1. V_O with 2 added H near the a-SiO2/a-InGaZnO4 interface, in the amorphous InGaZnO4, 1.3 Å away from interface 1: HSE06 (remark: one site in one model; a lower structure may be missing; the passivant doesn't stay bonded at the defect; includes a wider rearrangement of the stack; an unsure charge correction; not checked against measurements) E_b (positive = bound) vs. 2 isolated interstitial H atoms 6.0 Å into a-InGaZnO4, E_F at the VBM of a-InGaZnO4 -0.37 eV, energy gained by binding 2 separate interstitial H atoms from 6.0 Å into a-InGaZnO4 (positive if bound), E_F at the middle of the a-InGaZnO4 band gap -0.37 eV
2. H interstitial in amorphous In-Ga-Zn-O (In:Ga:Zn = 1:1:2), model 5 (162 atoms/cell): HSE06 + transition-state theory with r2SCAN prefactors (remark: a learned potential made the glass; the activation energy is too high, to judge by measurements) E_a(D) of the defect (q = +1, 100–400 °C) 1.29 eV, Arrhenius pre-exponential of the diffusivity as log10(D_0 in cm²/s), q = +1, T = 100–400 °C -1.4
3. an O vacancy with added 2 H near the interface of amorphous HfO2 on amorphous In2O3, 5.4 Å into the amorphous HfO2 from interface 1: HSE06 (remark: one site in one model; this method missed its lab check) a_iso (177Hf, atom with the most spin, q = +1) 595.4 MHz
4. reaction of the silicon oxynitride model cluster SiF3-OSi(NH2)3 with HF and H3O⁺ in water to break the Si–O bond, 3 more waters included explicitly, 1 mol dm⁻³ etchant with its components already associated, proceeds associatively: ωB97M-V/C-PCM//B3LYP-D4 (remark: this method missed its lab check) free energy of activation ΔG_act (25 °C, max. rise from reactants or any prior minimum) 44.1 kJ mol⁻¹, log10 of the reaction rate per bond in 1/s from the Eyring equation at 25 °C with the preassociated etchant complex at 1 M 5.1
5. bulk Ge (Fd-3m) containing Sn_Ge defects at a site fraction of 1.85% (8.1×10²⁰ cm⁻³), periodic dopants in charge state q = 0, undoped lattice parameters from r2SCAN, w/o SOC, CB edge taken as E_c(L): HSE06 on r2SCAN geometries (remark: not checked against measurements) E_c(Γ) − E_CBM in the undoped host -0.035 eV, Γ-valley energy relative to the conduction band edge (doped minus undoped) -0.013 eV, energy above the CBM of the electron valley 0.81 of the way from the zone center to X, without doping 0.318 eV, doping-induced shift of the conduction band valley at 0.81 of the way from Γ to X relative to the band edge -0.024 eV
6. B2H6 adsorbed on Ru(0001), with a quarter layer of O in hcp hollows (2×2), coverage 0.99 per nm², reacted: split into B2H5 (on Ru) and H (on Ru), 2 B-H bonds opened: RPBE (remark: not checked against measurements; other products may be lower) reactive adsorption energy from the gas (negative if exothermic) -0.72 eV
7. bare TiN(100), reaction Mo(cht)(CO)3 → C10H7MoO3* + H* (by C-H scission, with the H going to the surface's N; Mo(cht)(CO)3 = tricarbonyl(cycloheptatriene)molybdenum), 1.16 nm² cell, gas at 10 Pa: transition-state theory on rev-vdW-DF2//r2SCAN+rVV10 (remark: this method missed its lab check on sticking probabilities; the adsorbed molecule has a nearly broken bond; the product can fall back, so it assumes a further step that takes 1 s; with estimated vibrations) log10 of the net turnover frequency in s⁻¹ at 150 °C, neglecting competing reactions -17.9, log10 of the net turnover frequency in s⁻¹ at 250 °C, neglecting competing reactions -14.4, log10 of the net turnover frequency in s⁻¹ at 350 °C, neglecting competing reactions -12.7, log10 of the net turnover frequency in s⁻¹ at 450 °C, neglecting competing reactions -12.9
8. free-standing Hf0.5Zr0.5O2 slab (parent phase: monoclinic P21/c, orientation: (011), cation layers: 8), interleaved Hf and Zr planes, both faces modified with 3 NH-for-O replacement(s) each per 38 Å² cell: r2SCAN+rVV10 (remark: not checked against measurements; sensitive to the arrangement of H) average bond length in cation layer 7 from the surface with the higher vacuum level 2.153 Å, average bond length in cation layer 8 from the surface with the higher vacuum level 2.100 Å
9. polar orthorhombic (Pca21) ZrO2 with La on 3.12% of the cation sites and Nb on 3.12% of the cation sites, stress-free, one quasi-random Zr30LaNbO64 cell, uniform polarization reversal with the polar and spacer layers swapping roles: r2SCAN (remark: not checked against measurements) ΔE between final and initial polarization states, E_final − E_initial, with dopants kept on their original sites 0.6 meV per formula unit, half of the polarisation reversal 2P_s along the c-axis 50.3 μC/cm²
10. non-crystalline SiO2, one N2 molecule: rev-vdW-DF2 on r2SCAN+rVV10 geometries (remark: not checked against measurements; a learned potential made the glass) insertion energy at the most favorable site (from the gas phase, negative when bound, median across 5 cells) -0.24 eV
11. unsupported (0001) nanosheet of 6 cation layers taken from the wurtzite polymorph of ZnO (P6_3mc), 2×2 surface unit cell (36 Å²) with 2 each of NH2⁻ and H⁺ adsorbed on the positive and negative sides, respectively: r2SCAN+rVV10 (remark: not checked against measurements; sensitive to the arrangement of H; the k-mesh can miss a band edge) ionization energy I at the face with positive polarization charge 4.62 eV, IE of the P⁻ face 4.82 eV, electron affinity χ of the positively poled surface 3.22 eV, E_ea (negatively polarised face) 3.42 eV, calculated band gap E_g (counting any surface states) 1.4 eV
12. hydroxylated monoclinic HfO2(-111), with 2.3 terminal OH and 2.3 bridging OH per nm², C atom (in C2H7HfNO; bonded to 3 H and N; one of 2 alike) of the adsorbed product of the step (O)2Hf(NMe2)2* + H2O → (O)2Hf(NMe2)(OH)* + HNMe2 (earlier: Hf(NMe2)4 binds at O-H and loses NMe2 as HNMe2, then the grafted group loses NMe2 as HNMe2 to another O-H), coverage 0.76 per nm²: HSE06 ΔSCF on r2SCAN+rVV10 geometries (remark: not checked against measurements; the product may have lower forms) shift of the carbon 1s binding energy from that of carbon bonded to 3 H and one N in tetrakis(dimethylamino)hafnium vapour -0.46 eV
13. wurtzite ZnO with Al on 12.5% of the cation sites and compensating vacancies on 6.25% of the cation sites, stress-free, one quasi-random Zn39Al6O48 cell: r2SCAN+rVV10 (remark: this method missed its lab check) ε_xx^∞ (x ⊥ c) 3.90, electronic contribution-only relative permittivity ε_∞,33, 3 ∥ c 3.97
14. Σ5 (110)/(7-10)[001] asymmetric tilt grain boundary in bcc Mo: LAK + Landauer transport (remark: the same calculation in r2SCAN missed its lab check) area-normalized resistance 1.12 fΩ m², electron reflection coefficient R (mean), (110) side incidence 54.7 %, electron reflection coefficient R (mean), (7-10) side incidence 57.9 %, ballistic Landauer conductance per unit area 0.5027 ×10¹⁵ S/m²
15. Cu on free-standing graphene with an O_4 divacancy (O substituting rim carbons): rev-vdW-DF2 on r2SCAN+rVV10 geometries (remark: the same calculation in r2SCAN+rVV10 missed its lab check) E_b at the lowest-energy site, relative to the free atom (positive = bound) 0.73 eV, energy at the penetration transition state, referenced to the free atom -0.09 eV, energy relative to an adatom on the pristine sheet at its deepest site -0.35 eV, saddle-point energy for permeation through the sheet, relative to an adatom on the pristine sheet 0.29 eV
16. wurtzite Al0.67Sc0.33N containing 8.33 at.% gadolinium relative to total cations, stress-free, Al28Sc16Gd4N48 SQS supercell, one configuration: r2SCAN+rVV10 piezoelectrically stiffened longitudinal sound velocity along the c axis 7.96 km s⁻¹
17. (100) face of β-ZrF4, reaction Zr(OCH3)* + 3 F* → Zr vacancy + ZrF3(OCH3)(g) at a top Zr atom (originally bonded to 6 F), simulation cell with a 1.54 nm² cross-section parallel to the surface: r2SCAN+rVV10 (remark: not checked against measurements) ΔE_des of the etch product 3.87 eV
18. the aqueous conversion of [MoO2(C2H5O2)(OH)(H2O)] (distorted octahedral, singlet, ligand bound by 1 alcohol O and 1 alcohol OH, protonated at coordinated alcohol O) to [MoO2(C2H5O2)(OH)] (trigonal bipyramidal, singlet, ligand bound by 1 alcohol O and 1 alcohol OH, protonated at coordinated alcohol O), balanced by liquid water; ligand, in any protonation state: ethylene glycol: PBE0-D3(BJ)/SMD//B3LYP-D4 with no outer waters (remark: not checked against measurements) change in standard Gibbs free energy at 25 °C -4.3 kJ mol⁻¹
19. Σ13 (510)[001] symmetric tilt grain boundary in diamond-cubic Si: HSE06 (remark: from thin grains and few k-points, so it can be tenths of an eV off; a lower structure may exist) calculated E_g 1.44 eV, E_HO − E_VBM(bulk) -0.26 eV, energy of the lowest empty state relative to the bulk conduction-band edge 0.04 eV
20. Ir(111) with adsorbed CH3NH2: optB88-vdW//rev-vdW-DF2 (remark: the same calculation in rev-vdW-DF2 missed its lab check on binding energies) harmonic free energy of adsorption at 10 Pa and 200 °C -0.22 eV, harmonic free energy of adsorption at 10 Pa and 300 °C 0.03 eV, harmonic free energy of adsorption at 10 Pa and 400 °C 0.28 eV
21. RuAl in Pm-3m, Cr on Al's site: r2SCAN + defect scattering theory (remark: not checked against measurements; it's magnetic in only some functionals; its electronic state is unsure) residual resistivity per atomic percent in the dilute limit 5.26 μΩ cm per at.%
22. gas-phase reaction SiHCl3 + H2O → SiCl3(OH) + H2: PBE0-D3(BJ) (remark: not checked against measurements; the barrier from the reactants' complex may be much higher) enthalpy of activation at 298 K (one step, relative to separated reactants) 130.5 kJ mol⁻¹, entropy of activation at 298 K and 1 bar (elementary step, from separated reactants) -142 J/(mol K)
23. cubic zinc selenide in F-43m, Shockley partial with its Burgers vector at 90° to the dislocation line, Burgers vector 1/6⟨112⟩, line along ⟨110⟩, glide plane (111), core structure: glide set, unreconstructed, dipole array with cores 19 Å apart: dielectric-dependent r2SCAN hybrid on r2SCAN geometries (remark: the same calculation in HSE06 missed its lab check) HOMO position above bulk E_v, both cores considered, bulk bandgap 2.83 eV 1.50 eV, lowest unoccupied state above the bulk valence band maximum, over both dislocation cores, for a bulk band gap of 2.83 eV 2.47 eV
24. third transition state in the aqueous cleavage of the Si-O bond of Si(OSi(OH)3)F2-OSi(OH)3 (a cluster model of SiO2) by HF with H3O⁺, 3 further explicit waters, etchant at 1 mol/L, its parts already together, associative path; at this point: Si-O breaks: ωB97M-V/SMD//B3LYP-D4 Si-O WBO (bond to leaving group) 0.27, IAO charge on the central Si atom 2.08 e, partial charge on the leaving oxygen from intrinsic atomic orbital analysis -0.86 e
25. Al(CH3CH(CH2)CH3)2I* → Al(CH3CH(CH2)CH3)I* + CH3CH(CH2)CH3* on the Al-terminated γ-TiAl(110) surface: optB88-vdW//rev-vdW-DF2 (remark: the same calculation in rev-vdW-DF2 missed its lab check) energy barrier for the surface reaction from the adsorbed initial state 0.01 eV, transition-state energy referenced to the vapor-phase reactant -1.58 eV
26. O_i in low-density a-InGaZnO4 (ρ = 4.75 g/cm³): HSE06 (relaxed in HSE06) (remark: a learned potential made the glass; not checked against measurements, and a related check on crystals missed) SD of the (0/-2) CTL over sites 0.19 eV, SD of the (0/-1) CTL over sites 0.32 eV, standard deviation σ of the site-resolved (0/-2) charge-state transition levels referenced to the valence-band maximum 0.24 eV, standard deviation σ of the site-resolved (0/-1) charge-state transition levels referenced to the valence-band maximum 0.35 eV, SD of the (-1/-2) CTL over sites 0.28 eV, standard deviation σ of the site-resolved (-1/-2) charge-state transition levels referenced to the valence-band maximum 0.31 eV
27. gas-phase dissociative ionization e⁻ + BH(OMe) → BH⁺ + OCH3 + 2 e⁻: CCSD(T)//ωB97X-D3(BJ) (remark: not checked against measurements) E_th (thermochemical, 0 K) 14.77 eV
28. gaseous Cu(C7H12NS2)2 (C7H12NS2 has SMILES S=C([S-])N1CCCCCC1), from the crystal with space group P21/c, 2 formula units per primitive cell: rev-vdW-DF2 μ 0.00 D, average Cu-S bond distance 2.315 Å
29. free-standing ZrO2 slab (parent phase: monoclinic P21/c, orientation: (-111), cation layers: 2), no adsorbates: r2SCAN+rVV10 (remark: not checked against measurements) in-plane surface stress τ in the direction of the 6.76 Å cell vector (positive in tension) 3.59 N/m, transverse surface stress (90° to the 6.76 Å cell axis, tensile > 0) 2.34 N/m, absolute off-diagonal component of the surface stress tensor, with one axis along the 6.76 Å cell edge 0.00 N/m
30. cubic scandium oxide, oxygen divacancy, ground-state configuration in each charge state: HSE06 (remark: not checked against measurements) relaxation volume in charge state 0 0.0 Å3, biaxial strain coefficient of the defect formation energy ((001) plane, tensile positive), lowest value over all orientations, charge state 0 -8 meV/%, maximum dE_f/dε over defect orientations for biaxial tensile strain in the (001) plane, charge state 0 14 meV/%, rate of change of the formation energy with uniaxial-stress tensile strain along [110], q = 0, lowest value over orientations -18 meV/%, maximum ∂E_form/∂ε over orientations, uniaxial tension along [110] with lateral relaxation, charge state 0 12 meV/%
31. reaction 10 NiAl(s) + [Al(N(CH3)2)3]2(g) → 2 Ni5Al3(s) + 6 AlN(s) + 3 C(s) + 9 CH4(g): r2SCAN+rVV10//rev-vdW-DF2 (remark: this method missed its lab check, putting depositions too far uphill) electronic energy change of the reaction, ΔE -15.45 eV, reaction Gibbs energy at 200 °C with all gaseous species at partial pressures of 1 bar -20.65 eV, reaction Gibbs energy at 300 °C with all gaseous species at partial pressures of 1 bar -21.56 eV, reaction Gibbs energy at 400 °C with all gaseous species at partial pressures of 1 bar -22.46 eV
32. pristine InP(110), reaction SiH4(g) → SiH3* + H* (dissociative adsorption; SiH3 goes to the P atom and H to the In atom) at two top atoms that surface each other across a trough (bare In and bare P), calculated in a cell of 1.47 square nanometers: HSE06-D3(BJ)//r2SCAN+rVV10 (remark: not checked against measurements) adsorption energy E_ads of the reactant (negative = exothermic) -0.45 eV, E_rxn of the product vs. separated reactants -0.48 eV